Formula & Symmetry & observed & Method & Remark & Result \\
\hline
ordered In$_{0.5}$Al$_{0.5}$BO$_3$ & R32 & - & r2SCAN & - & ρ$_{calc}$ 4.70 g/cm^3; energy above the convex hull of competing phases 23 meV per atom; atomization energy per atom 6.12 eV/atom \\
CdHf2Zr2N3 & P63/mmc & - & r2SCAN & - & bulk elastic modulus 184 GPa \\
dysprosium oxide & Ia$\bar{3}$ & band gap = 5.0 eV & HSE06 & 4f levels left out & calculated VBM–CBM gap 5.48 eV \\
AgAuScInO4 & P21/m & - & HSE06 & - & formation enthalpy -1.71 eV/atom \\